Calculated properties

Q: What does DFT (PBEsol) give for ZnSbTe2Cl [C2/m]?
A: The Hill shear modulus is 13.38 GPa, the VRH-averaged elastic modulus E is 35.32 GPa, the maximum phonon frequency at Γ (simulation cell) is 189.7 1/cm, the polycrystalline Poisson's ratio ν (Hill average) is 0.320, the polycrystalline longitudinal sound velocity is 2.957 km s⁻¹ and the polycrystalline transverse sound velocity is 1.522 km s⁻¹.

Task: estimate the DFT (PBEsol) result for a neutral Ba vacancy in B2 Ba1 Ir2 [I4/mmm] (25 atoms per supercell).
Answer: average outward movement of the atoms coordinating the defect site -0.010 angstrom and maximum change in position of a host atom 0.230 angstrom

Task: estimate the MS0 result for the C5 Ta2 Ti3 (001) surface [Immm] (d_slab = 7.7 Å) (remark: doubtful: it includes the strain energy of another functional's geometry).
Answer: E_surf 3.6 J/m^2

Task: estimate the r2SCAN meta-GGA result for the Cu1 Ge2 Sr1 Zn1 (100) surface [P4/nmm] (d_slab = 6.4 Å).
Answer: E_surf 0.9 J/m^2

Q: What does DFT (PBEsol) give for a Hf-for-Y substitution in B1 Pt1 Rh2 Y1 [P2/m] (1 of 6 replaced)?
A: The ΔE_sub is 0.7 eV.

Q: What does HISS give for the ordered Hg0.6Zn0.4Se0.2Te0.8 (010) surface [Imm2] (d_slab = 6.6 Å)?
A: The IP is 5.6 eV.

Q: What does r2SCAN+rVV10 give for a sheet of GeBi2S4 [R-3m] (1 layer)?
A: The IP is 6.2 eV.

Task: estimate the r2SCAN+rVV10 result for the Co3 Ni3 V1 (0001) surface [P63/m] (d_slab = 10.0 Å) (remark: doubtful).
Answer: electronic density of states near the Fermi level (within about 0.2 eV) 0.775 states/eV per atom, spin polarisation in the vicinity of the Fermi level -51.78 % and max. atomic spin moment ms 1.977 μB

Task: estimate the PET-OMat-S (machine-learned potential) result for Mn2Co4PdPtNi8 [I-42m].
Answer: polycrystalline transverse sound velocity 2.925 km s⁻¹ and elastic-constant Debye temperature TD 427.8 K

Q: What does DFT (PBEsol) give for the Ga3 Nb1 Ti4 (101) surface [I4/mcm] (d_slab = 4.5 Å)?
A: The electronic density of states near the Fermi level (within about 0.2 eV) is 1.122 states/eV per atom and the max. atomic spin moment ms is 0.000 μB.

Task: estimate the DSH result for a Ga-for-Si substitution (site 2 of 3) in O2 Si1 [C2/m] (1 of 12 replaced).
Answer: theoretical maximum bandgap in the neighbourhood of the Fermi energy 6.013 eV, theoretical HOMO-LUMO gap 4.625 eV, net μ_spin per cell 1 μB and max. atomic spin moment ms 0.735 μB
As measured, undoped O2 Si1 (quartz, P3121) has a band gap of 9.0 eV (approximate).

Q: What does HISS give for the In3 Zn2 (101) surface [P4/mbm] (d_slab = 12.6 Å) (remark: doubtful)?
A: The electronic density of states near the Fermi level (within about 0.2 eV) is 0.359 states/eV per atom.

Task: estimate the PET-OMat-S (machine-learned potential) result for a Rh-for-Cu substitution in anti-ReO3 Cu3N (1 of 24 replaced).
Answer: ΔE_sub 1.0 eV

Q: What does AM05 give for a neutral Ti vacancy in Fe3 Ti2 Zr1 [P4/mmm] (54 atoms per supercell) (remark: doubtful)?
A: The electronic density of states near the Fermi level (within about 0.4 eV) is 0.633 states/eV per atom.

Task: estimate the HSE06 hybrid DFT result for a neutral C vacancy in Si4C [C2] (40-atom cell).
Answer: theoretical maximum bandgap in the neighbourhood of the Fermi energy 0.346 eV and theoretical HOMO-LUMO gap 0.346 eV
Measurements on Si0.8C0.2 (alloy, amorphous) find a band gap of 2.0 eV (film, plasma-deposited from SiH4 and C2H4).

Task: estimate the r2SCAN meta-GGA result for Na7Ag5Sb4O16 [P2].
Answer: volume per atom 13 Å³ per atom